| Formula | Symmetry | System | Method | Net magnetic moment [μB per atom] |
|---|---|---|---|---|
| NiAs-type MnSb | P63/mmc | (11-20) surface, 8.2 Å film | DFT (PBE) | 1.65 |